Computed values

A Ga atom (neighbours O at 1.83, 1.85, 1.87 and 1.89 Å; nearest metal Ga at 3.07 Å; 4.64 Å from the defect) at an O vacancy (charge +1; the missing O was bonded to 3 Ga; nearest metals Ga at 1.8 Å, Ga at 1.9 Å, Ga at 2.5 Å, Zn at 3.1 Å and Ga at 3.4 Å) in amorphous GaZnO_x (Ga/Zn = 5/1) was studied in LAK on r2SCAN geometries (remark: not checked against measurements; a learned potential made the glass; the isotropic part lacks core polarization; this form is never the stable one in HSE06), where its Ga-69 isotropic HFCC equals 55.7 MHz, its principal ⁶⁹Ga hyperfine coupling constant of smallest magnitude equals 52.5 MHz, its intermediate-magnitude principal component of the gallium-69 hyperfine interaction equals 52.6 MHz and its largest-magnitude principal value of the ⁶⁹Ga hyperfine tensor equals 62.1 MHz.
A Ga atom (neighbours O at 1.84, 1.86, 1.91 and 1.94 Å; nearest metal Ga at 2.81 Å; 3.99 Å from the defect) at an O vacancy (charge +1; the missing O was bonded to 1 Ga and 2 Zn; nearest metals Ga at 1.8 Å, Zn at 2.6 Å, Zn at 2.8 Å, In at 3.0 Å and Ga at 3.7 Å) in InGaZnO4 (amorphous, low density, 4.75 g/cm³) was studied in HSE06 on r2SCAN geometries (remark: not checked against measurements; a learned potential made the glass; this method's Ga and In couplings were 30 to 70% too small in two measured radicals; the isotropic part lacks core polarization; this form is never the stable one in HSE06), where its Ga-69 isotropic HFCC equals 33.6 MHz, its principal ⁶⁹Ga hyperfine coupling constant of smallest magnitude equals 32.2 MHz, its intermediate-magnitude principal component of the gallium-69 hyperfine interaction equals 33.3 MHz and its largest-magnitude principal value of the ⁶⁹Ga hyperfine tensor equals 35.2 MHz.
Within LAK on r2SCAN geometries, a Ga atom (neighbours O at 1.82, 1.89 and 1.92 Å; nearest metal Ga at 3.02 Å; 1.72 Å from the defect) with the most spin in its sphere at an O vacancy (charge +1; the missing O was bonded to 3 Ga; nearest metals Ga at 1.7 Å, Ga at 2.0 Å, Ga at 2.3 Å, Ga at 3.1 Å and Ga at 3.2 Å) in non-crystalline Ga2O3 (remark: not checked against measurements; a learned potential made the glass; the isotropic part lacks core polarization; this form is never the stable one in HSE06) is found to have a Ga-69 isotropic HFCC of 3261 MHz, a principal ⁶⁹Ga hyperfine coupling constant of smallest magnitude of 3179 MHz, an intermediate-magnitude principal component of the gallium-69 hyperfine interaction of 3182 MHz and a largest-magnitude principal value of the ⁶⁹Ga hyperfine tensor of 3421 MHz.